Within PBEsol, disilver tungstate (Ag2WO4) (space group Fd-3m) is found to have a shear modulus of 6 GPa and a tensile modulus of 17 GPa. Within r²SCAN, TaNb3Co2Si4 (space group Pmm2) is found to have a shear modulus of 140 GPa and a tensile modulus of 347 GPa. Within r2SCAN+U, Cs16Li16Co7O27(BO3)(O2) (space group P1) is found to have a shear modulus of 19 GPa and a tensile modulus of 49 GPa. Within r²SCAN, La3SbO7 (space group Cmcm) is found to have a shear modulus of 69 GPa and a tensile modulus of 175 GPa. TaNiPt (space group Pmmn) was studied in r²SCAN, where its shear modulus equals 61 GPa and its tensile modulus equals 168 GPa. Th2Pd2Sn (space group P4/mbm) was studied in LDA, where its shear modulus equals 38 GPa and its tensile modulus equals 102 GPa. BaGeSe2 (space group Pbcm) was studied in r²SCAN, where its shear modulus equals 10 GPa and its tensile modulus equals 26 GPa. Within r²SCAN, Zn16Ge16AsN31 (space group P1) is found to have a shear modulus of 100 GPa and a tensile modulus of 252 GPa. Within r²SCAN, sodium cerate (Na2CeO3) (space group C2/m) is found to have a shear modulus of 37 GPa and a tensile modulus of 94 GPa. Within r2SCAN+U+rVV10, iron(III) arsenate (FeAsO4) (space group P-1) is found to have a shear modulus of 29 GPa and a tensile modulus of 69 GPa. Within r2SCAN+rVV10, (N2O)(SO2F2)2 (space group P1) is found to have a shear modulus of 6 GPa and a tensile modulus of 15 GPa. anatase titanium(IV) oxide (space group I4_1/amd) was studied in r²SCAN, where its shear modulus equals 62 GPa and its tensile modulus equals 168 GPa. In the lab, TiO2 (phase not stated) shows a Young's modulus of 283 GPa (298 K, isotropic average from single-crystal elastic constants). In the lab, TiO2 (rutile, P42/mnm) shows a shear modulus of 115 GPa (isotropic average). Within r²SCAN, wurtzite-stannite Cu2MgSiSe4 is found to have a shear modulus of 26 GPa and a tensile modulus of 68 GPa. Pt3In2P2 (space group R-3m) was studied in r2SCAN+rVV10, where its shear modulus equals 46 GPa and its tensile modulus equals 123 GPa. TlScS2 (space group R-3m) was studied in r2SCAN+rVV10, where its shear modulus equals 34 GPa and its tensile modulus equals 86 GPa. Within r2SCAN+rVV10, NaLiSbAsO6 (space group R3) is found to have a shear modulus of 45 GPa and a tensile modulus of 112 GPa. Ti2TcNiCuGa (space group P3m1) was studied in r²SCAN, where its shear modulus equals 68 GPa and its tensile modulus equals 182 GPa. Within r2SCAN+rVV10, Na8Ti8S31 (space group P1) is found to have a shear modulus of 17 GPa and a tensile modulus of 42 GPa. Within r2SCAN+rVV10, CsRbAuTl2In4 (space group I4mm) is found to have a shear modulus of 10 GPa and a tensile modulus of 27 GPa. Within r²SCAN, Ti2V3CrB2C4 (space group Amm2) is found to have a shear modulus of 203 GPa and a tensile modulus of 483 GPa. Bi2Mg4O9 (space group P-3c1) was studied in r²SCAN, where its shear modulus equals 77 GPa and its tensile modulus equals 195 GPa. ordered Ba0.5Ca0.5F2 (space group I4_1/amd) was studied in r2SCAN+U, where its shear modulus equals 29 GPa and its tensile modulus equals 76 GPa. Within r²SCAN, Mg3Be8Al6Ge2N16 (space group C2/m) is found to have a shear modulus of 134 GPa and a tensile modulus of 324 GPa. Fe35Ga2Al7Si26 (space group R-3) was studied in r²SCAN, where its shear modulus equals 161 GPa and its tensile modulus equals 399 GPa. Zr6Co16Ge7 (space group Fm-3m) was studied in r²SCAN, where its shear modulus equals 102 GPa and its tensile modulus equals 256 GPa. Within r²SCAN, Ba13Nb14O42 (space group P-1) is found to have a shear modulus of 102 GPa and a tensile modulus of 260 GPa. Within r²SCAN, U2Mo2C3 (space group C2/m) is found to have a shear modulus of 92 GPa and a tensile modulus of 228 GPa. 1:2 ordered perovskite barium zinc tantalum oxide was studied in r²SCAN, where its shear modulus equals 74 GPa and its tensile modulus equals 190 GPa. Within r²SCAN, Li2MgSiTe4 (space group I-4) is found to have a shear modulus of 12 GPa and a tensile modulus of 30 GPa. Within r2SCAN+rVV10, rubidium fluoride (RbF) (space group P6_3/mmc) is found to have a shear modulus of 14 GPa and a tensile modulus of 36 GPa. In the lab, RbF (NaCl structure, Fm-3m) shows a shear modulus of 12.84 GPa (polycrystal, 298 K, Voigt-Reuss-Hill average of single-crystal constants, from single-crystal elastic constants) and a Young's modulus of 33.35 GPa (polycrystal, 298 K, Voigt-Reuss-Hill average of single-crystal constants, from single-crystal elastic constants). ScAsO3 (space group R-3) was studied in r2SCAN+rVV10, where its shear modulus equals 28 GPa and its tensile modulus equals 70 GPa. Li2HoYTe4 (space group P-3m1) was studied in r2SCAN+rVV10, where its shear modulus equals 25 GPa and its tensile modulus equals 60 GPa.